Computed values

Crystal  Case  Theory  Remark  Result
gas-phase protolysis Ti(CH3)2Cp2 + HCOOH → Ti(HCOO)(CH3)Cp2 + CH4  -  r2SCAN-D4//ωB97X-D3(BJ)  the same calculation in ωB97M-V missed its lab check on transition metals' reaction enthalpies  enthalpy of reaction at 298 K -174.7 kJ mol⁻¹
homogeneous gas reaction in which HfF₄ and SiCl(CH₃)₃ swap ligands to yield HfClF₃ and SiF(CH₃)₃  -  ωB97M-V//ωB97X-D3(BJ)  not checked against measurements  enthalpy of reaction at 298 K -17.6 kJ mol⁻¹; ΔGr at 1 bar and 100 °C -22.2 kJ mol⁻¹; ΔGr at 1 bar and 200 °C -23.3 kJ mol⁻¹; ΔGr at 1 bar and 300 °C -24.2 kJ mol⁻¹; ΔGr at 1 bar and 400 °C -25.2 kJ mol⁻¹
homogeneous gas reaction in which SiF₄ and GeH₄ swap ligands to yield SiHF₃ and GeH₃F  -  ωB97M-V//ωB97X-D3(BJ)  not checked against measurements  enthalpy of reaction at 298 K 89.1 kJ mol⁻¹; ΔGr at 1 bar and 100 °C 78.3 kJ mol⁻¹; ΔGr at 1 bar and 200 °C 75.4 kJ mol⁻¹; ΔGr at 1 bar and 300 °C 72.6 kJ mol⁻¹; ΔGr at 1 bar and 400 °C 69.8 kJ mol⁻¹
oxidative addition reaction Rh(Me-amd)(CO)(g) + CH₄(g) → RhH(Me-amd)(CH₃)(CO)(g)  Me-amd: N,N'-dimethylacetamidinate  PW6B95-D3(BJ)//ωB97X-D3(BJ)  the same calculation in ωB97M-V missed its lab check on transition metals' reaction enthalpies  enthalpy of reaction at 298 K -7.8 kJ mol⁻¹